First-principles data

Within DFT-PBEsol, ordered BaScAgTe2.5Se0.5 in Amm2 is found to have an atomic volume of 28.3 Å3/atom.
Within DFT-r2SCAN, ordered Sn0.25Si0.75 in R-3m (under biaxial strain of +1.5% in the (0001) plane) is found to have an atomic volume of 24.1 Å3/atom.